Simulation summary

Q: What does r2SCAN on HSE06 geometries give for the Zn_Si–Fe_i center in diamond cubic elemental silicon (charge state -1, total spin 3/2, approximate point group C3v)?
A: The total spin population on the Fe atoms is 2.64 electrons, the total spin population on the Si atoms is 0.30 electrons and the total spin population on the Zn atoms is 0.06 electrons.